Computed values

Calculations on the band of the O-H stretch of hydrogen-bonded OH bonded to two Hf (the lower in wavenumber of 2 such; one mode per cell) at the reacting site after the step O-HfCl3* + H2O → O-HfCl2(OH)* + HCl (earlier: HfCl4 binds at O-H and loses Cl as HCl) on amorphous HfO2 surface with 6.7 OH groups per nm² (1.2 nm² cell) with r2SCAN+rVV10 (remark: one small patch, and a learned potential made the glass; the product may have lower forms) yield a mean length of the stretching bonds of 1.024 Å, a Cartesian force constant between the bond's two atoms (along the bond) of 23.6 eV/Å² and a hydrogen-bond length from H to O of 1.45 Å.
Calculations on the band of the O-H stretch of weakly hydrogen-bonded OH bonded to Si (the higher in wavenumber of 2 such; 2 modes per cell) at the reacting site before the step O-H* + Hf(NEtMe)4 → O-Hf(NEtMe)3* + HNEtMe on SiO2(101) (α-cristobalite, 4.9 single silanols/nm²) (1.6 nm² cell) with rev-vdW-DF2 yield a mean length of the stretching bonds of 0.976 Å.
With PBEsol, we obtain for the band of the symmetric Si-C stretch of CH3 bonded to Si (one mode per cell) at the reacting site after the step O-H* + SiMe3Cl → O-SiMe3* + HCl on hydroxylated α-Al2O3(0001) surface with 15.3 bridging OH groups per nm² (1.4 nm² cell) (remark: the product may have lower forms) a mean length of the stretching bonds of 1.886 Å.
Calculations on the band of the In-O stretch of OH bonded to Hf and In (mixed with the symmetric In-O stretch of OH bonded to three In; one mode per cell) at the reacting site after the step O-H* + HfCl4 → O-HfCl3* + HCl on hydroxylated bixbyite In2O3(111), with 3.4 bridging OH per nm² (1.8 nm² cell) with r2SCAN+rVV10 (remark: the product may have lower forms) yield a mean length of the stretching bonds of 2.178 Å and a Cartesian force constant between the bond's two atoms (along the bond) of 5.6 eV/Å².
Calculations on the band of the symmetric C-H stretch of CH3 bonded to Si (3 modes per cell) at the reacting site after the step N-H* + SiMe3(NMe2) → N-SiMe3* + HNMe2 on GaN(10-10) with all Ga on-top sites singly occupied by NH2 and all N on-top sites by H (1.0 nm² cell) with r2SCAN+rVV10 (remark: the product may have lower forms) yield a mean length of the stretching bonds of 1.095 Å and a Cartesian force constant between the bond's two atoms (along the bond) of 29.9 eV/Å².
Calculations on the band of the symmetric Cu-Cl stretch of Cl bonded to two Cu (one mode per cell) at the reacting site after the step MoO2Cl2 → MoO2Cl* + Cl* on bare Cu(110) (1.1 nm² cell) with rev-vdW-DF2 (remark: the product may have lower forms) yield a mean length of the stretching bonds of 2.248 Å.
With rev-vdW-DF2, we obtain for the band of the symmetric Si-C stretch of CH3 bonded to Si (mixed with the bend of SiH bonded to three Si; one mode per cell) at the reacting site after the step Si-H* + SiMe3(NMe2) → Si-SiMe3* + HNMe2 on Si(111), with one H on each top Si atom (1.2 nm² cell) (remark: the product may have lower forms) a mean length of the stretching bonds of 1.884 Å.
With r2SCAN+rVV10, we obtain for the band of the symmetric Mo-C stretch of CH3 bonded to three Mo (one mode per cell) at the reacting site after the step AlMe2(OiPr) → AlMe(OiPr)* + Me* on bare (110)-oriented Mo (1.1 nm² cell) (remark: the product may have lower forms) a mean length of the stretching bonds of 2.350 Å and a Cartesian force constant between the bond's two atoms (along the bond) of 3.6 eV/Å².